| crystal | system | functional | theoretical energy of the lowest unoccupied state relative to the highest occupied state [eV] |
|---|---|---|---|
| B1 cadmium(II) selenide | Bi_Se, 1 of 16 replaced | r²SCAN+D3(BJ)-ATM+SOC | 0.000 |